Calculated properties

DFT (r2SCAN) run on PdCo2Ta2 [P4/mbm] finished: formation energy per atom = -0.21 eV per atom
DFT (r2SCAN) run on In2Ag2Sc2La [R-3m] finished: formation energy per atom = -0.40 eV per atom
r²SCAN+rVV10 run on La5P4Se [Immm] finished: formation energy per atom = -1.96 eV per atom
DFT (r2SCAN) run on Mo2Ca2SrRa3O12 [P-4m2] finished: formation energy per atom = -2.88 eV per atom
r²SCAN+rVV10 run on C16H36Ag2N4O5 [C2] finished: formation energy per atom = -0.33 eV per atom
r²SCAN+U run on SrCuVO5H [P2_12_12_1] finished: formation energy per atom = -2.19 eV per atom
DFT (r2SCAN) run on Y8CP3S4 [R-3m] finished: formation energy per atom = -1.98 eV per atom
r²SCAN+U run on Mo2BaF8 [Immm] finished: formation energy per atom = -3.15 eV per atom
DFT (r2SCAN) run on Ag2Ca2SrGe2 [R-3m] finished: formation energy per atom = -0.52 eV per atom
r²SCAN+U run on Ce7BBr12 [R-3] finished: formation energy per atom = -1.91 eV per atom
DFT (r2SCAN) run on Ca3LaRh [C2/m] finished: formation energy per atom = -0.31 eV per atom
r²SCAN+rVV10 run on TiNd3Sb5 [P6_3/mcm] finished: formation energy per atom = -1.08 eV per atom
DFT (r2SCAN) run on Pd5ScAs [P4/mmm] finished: formation energy per atom = -0.73 eV per atom
r²SCAN+rVV10 run on Tl3Tm2BiTe6 [C2/m] finished: formation energy per atom = -0.92 eV per atom
r²SCAN+U run on Li5CuP3O11 [P-1] finished: formation energy per atom = -2.42 eV per atom
r²SCAN+rVV10 run on SnAlCuSe4 [I-4] finished: formation energy per atom = -0.60 eV per atom
DFT (r2SCAN) run on OsYB2 [Pnma] finished: formation energy per atom = -0.62 eV per atom
DFT (r2SCAN) run on Ga3Pd4CaSr2 [P-4m2] finished: formation energy per atom = -0.72 eV per atom
r²SCAN+rVV10 run on CuYbFrS3 [Cmcm] finished: formation energy per atom = -1.36 eV per atom
r²SCAN+rVV10 run on AgBi5Te8 [F-43m] finished: formation energy per atom = -0.16 eV per atom
DFT (r2SCAN) run on AlTlSi3O8 [P-1] finished: formation energy per atom = -2.87 eV per atom
DFT (r2SCAN) run on PbK2RbF8 [P2/m] finished: formation energy per atom = -2.45 eV per atom
r²SCAN+U run on La3LuCu2O8 [P4mm] finished: formation energy per atom = -2.94 eV per atom
DFT (r2SCAN) run on BaCuPuS3 [Cmcm] finished: formation energy per atom = -1.86 eV per atom